{"formula": "orthorhombic ordered Ge₀.₅Si₀.₅O₂", "sg": "Cmmm", "case": "point defect Cl_O (next to 2 Ge and 1 Si), 1 in 16", "xc": "WC", "remark": "doubtful: it includes the strain energy of another functional's geometry", "ΔE_sub [eV]": 6.99}
{"formula": "rhombohedral double perovskite Ba₂BiTaO₆", "case": "point defect Sn_Bi, 1 in 4", "xc": "GGA-PBE", "remark": "doubtful", "ΔE_sub [eV]": -0.07}